1. SmCrO3 in Pnma: r2SCANh (remark: 4f levels left out) band gap by r2SCANh 3.88 eV, excess of the least direct gap over the band gap by r2SCANh 0.07 eV
2. Na2MgMn2P2F2 in Cmce: r2SCANh band gap by r2SCANh 1.63 eV, excess of the least direct gap over the band gap by r2SCANh 0.00 eV
3. ZnCrO3 in P-1: r2SCANh band gap by r2SCANh 1.46 eV, excess of the least direct gap over the band gap by r2SCANh 0.00 eV